Compound & Symmetry & Case & Functional & Remark & Result \\
\hline
Fe2Co5 & I4/mmm & -1.5% equibiaxial strain in (001), other strain components zero & DFT-LDA & doubtful & N(E) within ~0.2 eV of E_F 1.518 states/eV per atom; spin polarisation near the Fermi level -6.13 %; largest on-site spin moment 1.172 μ_B; energy difference ΔE with respect to the unstrained lattice 8.289 meV/atom; average in-plane normal stress (+ tensile, − compressive) -9.669 GPa \\
GePb3 & P-4m2 & external pressure of 2 GPa & DFT (PBE) & - & N(E) within ~0.2 eV of E_F 0.278 states/eV per atom \\
La2In & P63/mmc & fixed Gd2In cell & revPBE & - & N(E) within ~0.2 eV of E_F 1.266 states/eV per atom \\
PbTiN2 & R-3m & external pressure of 2 GPa & DFT-LDA & - & N(E) within ~0.2 eV of E_F 0.133 states/eV per atom \\
Pd & Fm-3m & +2% equibiaxial strain in (001), other strain components zero & MS2 & - & N(E) within ~0.2 eV of E_F 1.997 states/eV per atom; average v_F 2.984 10⁵ m/s \\
ordered NbS1.5Se0.5 & - & two-dimensional (2D) nanosheet & DFT (PBEsol) & - & N(E) within ~0.2 eV of E_F 0.844 states/eV per atom \\
CuGaSi & P4/nmm & -3% equibiaxial strain in (001) & r2SCAN meta-GGA & - & N(E) within ~0.2 eV of E_F 0.247 states/eV per atom \\
TiNb2CN2 & P3m1 & ε_[11-20] = -1.2%, uniaxial & DFT (PBEsol) & - & N(E) within ~0.2 eV of E_F 0.437 states/eV per atom; energy difference ΔE with respect to the unstrained lattice 1.519 meV/atom; stress along the uniaxial loading direction (positive for tension) -3.901 GPa \\
LiOsCa2O6 & Fm-3m & at 6 GPa & DFT (PBEsol) & - & N(E) within ~0.2 eV of E_F 0.390 states/eV per atom \\
CuZnSe2 & Pmc21 & - & rSCAN & - & N(E) within ~0.2 eV of E_F 0.641 states/eV per atom \\
ThSbTe & P4/nmm & +2% equibiaxial strain in (100) & DFT-LDA & doubtful & N(E) within ~0.2 eV of E_F 0.508 states/eV per atom \\
AgAuCuBi & P3m1 & - & WC & - & N(E) within ~0.2 eV of E_F 0.412 states/eV per atom; average v_F 7.646 10⁵ m/s \\